compound, space group, method, ε_inf, min. optical phonon freq. (Γ point) [cm⁻¹], highest phonon frequency at Γ with the non-analytical term correction [cm⁻¹]
Li2BaCaH6, "P4/mmm, #123", r2SCAN, 4.63, 40, 1416